Calculated properties

According to r²SCAN-L, Sc4PdNi2Cu in R-3m, rhombohedral (+1.5% shear, axes [0001] and [1-100]) has a computed energy gap of 0.00 eV.
At the HSE06 level, Cs2SrPb2Se4 in C2/m, monoclinic (-1.5% biaxial strain in (001), no Poisson relaxation) shows a computed energy gap of 1.68 eV.
According to HSE06, Al2TeSSe in Cc, monoclinic (lattice parameters set to Ga2TeSSe values) has a computed energy gap of 3.35 eV.
At the r2SCAN level, MgHgTe2 in I-42d, tetragonal (1 GPa) shows a computed energy gap of 1.32 eV.
At the HSE06 level, LiNbOsPb in F-43m shows a computed energy gap of 1.03 eV.
According to HSE06, AgAlS2 in C2 (on the lattice of AuAlS2) has a computed energy gap of 2.54 eV. Measurements on unstrained AgAlS2 (chalcopyrite, I-42d) find a band gap of 3.13 eV.
According to AM05, Ti3Ga in Pm-3n, cubic has a computed energy gap of 0.00 eV.
According to DD-RSH-CAM, tetragonal CHN in I4mm, tetragonal (6 GPa) has a computed energy gap of 9.49 eV.
At the TM level, Ga7P3As3Sb in R3m, rhombohedral (remark: doubtful: the gap is so narrow that the bands may be crossed or inverted) shows a computed energy gap of 0.05 eV.
According to RS-DDH, Zn4SSe3 in P3m1 (-1.5% biaxial strain in the (0001) plane) has a computed energy gap of 2.66 eV.
According to DD-RSH-CAM+SOC, Sn2TaNbO7 in Cm, monoclinic has a computed energy gap of 2.99 eV.
At the evGW0@r²SCAN level, chalcopyrite AgGaSe2 in I-42d (+2.4% uniaxial strain along [110]) shows a computed energy gap of 1.38 eV. As measured, unstrained AgGaSe2 (chalcopyrite, I-42d) has a band gap of 1.85 eV.
According to HSE06, HfTa3Rh4 in Cm, monoclinic (+1.6% biaxial strain in (001), no Poisson relaxation) has a computed energy gap of 0.00 eV.
At the PBEsol level, Sr2Mg5Ga3 in Amm2, orthorhombic shows a computed energy gap of 0.00 eV.
According to PBEsol, L12 Ni3Fe has a computed energy gap of 0.00 eV.
At the HSE06 level, ZrMoC2 in R3m, rhombohedral shows a computed energy gap of 0.00 eV.